cubic Sr₃PbSc₂As₂O₁₂ (Pn-3m)
functional: r2SCAN meta-GGA
net moment: 0.00 μB/atom

tetragonal CaNiGa (P4/nmm)
functional: DFT (PBEsol)
density: 4.80 g/cm³
energy above competing phases: 24 meV/atom
states at Fermi level: 0.72 per eV per atom

hexagonal ordered WSe₁.₅S₀.₅ (P6₃/mmc)
functional: HSE06 hybrid DFT
net moment: 0.00 μB/atom

rhombohedral BaSrIr (R-3m)
functional: vdW-DF-cx
density: 7.33 g/cm³
energy above competing phases: 80 meV/atom
states at Fermi level: 0.83 per eV per atom

tetragonal HgInAs₂ (P-4m2)
functional: r²SCAN+rVV10
shear modulus: 13 GPa
Young's modulus: 37 GPa

orthorhombic NbSCl (Pmmn)
functional: vdW-DF3-opt2
volume: 19.3 Å³/atom

trigonal ScNiB₃ (P3m1)
functional: r2SCAN meta-GGA
net moment: 0.00 μB/atom

tetragonal CaSbS₂F (P4/nmm)
functional: vdW-DF3-opt2
net moment: 0.00 μB/atom

SnGeO4 (I41md)
functional: QSGW with the vertex
band gap by QSGW with the vertex: 4.39 eV
least direct gap by QSGW with the vertex: 4.39 eV

hexagonal Ni₃In₂Sb (0001) surface (P6/mmm)
functional: the study of adsorption in HSE06 (starting from r²SCAN's structures)
adsorption energy of H by HSE06: -0.65 eV
adsorption energy of S by HSE06: -0.91 eV
adsorption energy of H less that of S by HSE06: 0.26 eV

hexagonal LaTaNi₂Si₂ (P6₃/mmc)
functional: r2SCAN meta-GGA
energy of formation: -0.73 eV/atom

MgAl2Se4 (I-4)
functional: HSE06 hybrid DFT
computed band gap: 3.79 eV

orthorhombic La₂ThScNi₂ (Pmm2)
functional: r2SCAN meta-GGA
energy of formation: -0.13 eV/atom

rhombohedral Pb₅ThHf₄O₁₅ (R3c)
functional: r2SCAN meta-GGA
volume: 15.0 Å³/atom

monoclinic vanadium(II) phosphate (P2₁/c)
functional: HSE06 hybrid DFT
computed band gap: 3.31 eV

monoclinic Sc₆Ti₆ON₁₀ (C2/m)
functional: r2SCAN meta-GGA
volume: 10.8 Å³/atom